[HSE06] GeSn6C (space group R3m): calculated E_g = 0.00 eV
[HSE06] GaPd6Ca2 (space group C2/m), +2% uniaxial strain along [100]: calculated E_g = 0.00 eV
[rev-vdW-DF2] VHf6Sb2 (space group P-62m): calculated E_g = 0.00 eV
[HSE06+D3] C4H16Cl6N2Pt (space group Immm), at 8 GPa: calculated E_g = 3.14 eV
[HSE12] BaFePtP2 (space group F222), -1.5% uniaxial strain along [110]: calculated E_g = 0.00 eV
[HSE06] Pb2CaS3 (space group I4/mmm): calculated E_g = 1.54 eV
[CAM-B3LYP] Pt2ZrS6 (space group C2/m), -1.5% uniaxial strain along [010], other dimensions held: calculated E_g = 4.74 eV
[TM] MnAl6 (space group Cmcm), -0.75% uniaxial strain along [001]: calculated E_g = 0.00 eV [experimental value: unstrained MnAl6 (Cmcm): band gap 0 eV (metallic, no gap)]